Simulation summary

DFT (r2SCAN) run on amorphous In-Ga-Zn oxide (In:Ga:Zn = 1:4:1), O atom (bonded to 1 In and 2 Ga; 3.71 Å from the defect) at interstitial H (charge -1; as a hydroxyl; nearest metals Ga at 2.5 Å, Zn at 2.7 Å, In at 2.7 Å, Ga at 3.0 Å and In at 3.0 Å) (remark: not checked against measurements; a learned potential made the glass; it may ionize in a larger cell; metals trap two of the electrons, and in HSE06 such forms are almost never as stable as charge +1; includes a lasting rearrangement of the glass; without the cell's charged background, about 0.2 eV higher per unit of positive charge; with the core hole its sign may differ) finished: initial-state O 1s binding energy relative to the average for oxygen in the defect-free film = -0.62 eV, initial-state O 1s core-level binding energy shift relative to the same atom in the defect-free structure = 0.04 eV
r2SCAN+rVV10 run on Ge(110), with one H on each top Ge atom, after adsorbing 4.4 HCl per nm², 1.36 nm² cell (remark: a rebuilt layer, which a real surface needn't reach; from a provisional projection) finished: avg. ICOHP (Ge–Ge back bonds, intact), before modification, surface Ge binding 1 added H = -5.27 eV, bond-averaged ICOHP for intact back bonds from surface Ge with 1 added H to neighboring Ge, after modification = -5.38 eV
RPBE//rev-vdW-DF2 run on chd adsorbed on Rh(111) precovered with 1.3 hfac per nm², 1.57 nm² cell, chd: 1,3-cyclohexadiene, hfac: hexafluoroacetylacetonate (remark: the same calculation in rev-vdW-DF2 missed its lab check on clean surfaces) finished: adsorption energy ΔE_ads (exothermic negative) = -0.74 eV
HSE06 at r2SCAN's lattice run on wurtzite GaN in P63mc, Sc on Ga's site next to interstitial Be, charge +2, Cs symmetry, local vibrational mode: the 2nd highest of 7 finished: harmonic wavenumber ν̃ = 840 1/cm
DFT (r2SCAN) run on amorphous In-Ga oxide (In:Ga = 3:1), O atom (bonded to 3 In and 1 Ga; 2.65 Å from the defect) at interstitial H (charge -1; as a hydroxyl; nearest metals In at 2.4 Å, In at 2.6 Å, In at 2.8 Å, In at 2.8 Å and In at 3.5 Å) (remark: such values missed their lab check; a learned potential made the glass; it may ionize in a larger cell; metals trap two of the electrons, and in HSE06 such forms are almost never as stable as charge +1; includes a lasting rearrangement of the glass) finished: electric quadrupole coupling constant C_Q of the O-17 nucleus = 2.52 MHz, ηQ = 0.67
r2SCAN+rVV10 with HSE06 band edges run on InSb, Co interstitial (remark: a lower state may be missing; a further charge may be stable; this method missed its lab check) finished: highest stable charge state = 1 e, lowest value of q among the stable charge states = 0.00 e
PBEsol ΔSCF on r2SCAN+rVV10 geometries run on bare bixbyite In2O3(111), surface In atom (bonded to 4 O, and to F of the adsorbate; 0.8 Å below the adsorbate-free surface's top heavy atom; one of 2 alike) beside reacted NF3 (split into NO (with O from the slab, on O) and 3 × F (on In)), coverage 0.56 per nm² (remark: its lab check passed, but had no case like this; other products may be lower) finished: ΔEB(In 3d5/2) relative to the substrate line = 0.36 eV
PBE0-D3(BJ) on r2SCAN+rVV10 geometries run on La2Si2O7 glass, reaction La-O + NH3 → La-NH2 + H-O of one molecule with one La-O bond, for cleavage of one typical La–O bond of length 2.68 Å, La center bound to 7 O, departing O bound to 1 Si and 3 La, angles at O of 88°, 102° and 105° to the bond (remark: the same calculation in r2SCAN+rVV10 missed its lab check on reaction energies; a learned potential made the glass; other bonds change too; the search is unsure in glasses with a metal; includes a lasting rearrangement of the glass) finished: reaction energy relative to the gas-phase molecule and the pristine glass (negative = exothermic) = 1.33 eV
LAK on r2SCAN geometries run on a-Ga-Zn-O (cation ratio Ga:Zn = 1:5), O atom (bonded to 4 Zn; 2.99 Å from the defect) at an O vacancy (charge +2; the missing O was bonded to 4 Zn; nearest metals Zn at 2.1 Å, Zn at 2.6 Å, Zn at 2.7 Å, Zn at 2.8 Å and Zn at 3.4 Å) (remark: such values missed their lab check; a learned potential made the glass; the sign means little, as η is near 1) finished: electric quadrupole coupling constant C_Q of the O-17 nucleus = 1.36 MHz
RPBE run on lone Al adatom at a square-microfaceted A step on Zr(0001) (remark: the same calculation in r2SCAN+rVV10 missed its lab check on barriers; the program warned about an electronic state; the slab's magnetism may be an artefact) finished: upper-terrace diffusion barrier (hopping) = 0.121 eV, step-descent barrier by hopping, from the upper step edge = 1.090 eV, step-down diffusion barrier via atomic exchange, relative to the upper-edge site = 0.169 eV
r2SCAN on r2SCAN+rVV10 geometries run on H-containing amorphous SiOCN (11 at.% H, simulated as Si40O40N18C10H14), reaction Si-O + HBr → Si-Br + H-O of one molecule with one Si-O bond, at one 1.67 Å bond selected for a low product energy, attacked Si coordinated by 3 O and 1 C, leaving O by 2 Si, Si–O–Si angle 153° (remark: the same calculation in r2SCAN+rVV10 missed its lab check on reaction energies; the glass is a bond-switching model) finished: reaction energy relative to the gas-phase molecule and the pristine glass (negative = exothermic) = -0.05 eV
DFT-PBEsol run on low-cristobalite SiO2(101) (single-silanol coverage: 4.9 nm⁻²), band of the C-C stretch of CH bonded to two C and Ru (the lower in wavenumber of 2 such; one mode per cell) at the reacting site after the step O-H* + RuCp2 → O-Ru(C5H5)* + CpH, lateral cell size 1.6 nm² (remark: such values missed their lab check in r2SCAN+rVV10; the product may have lower forms) finished: band position (harmonic approximation) = 1106 1/cm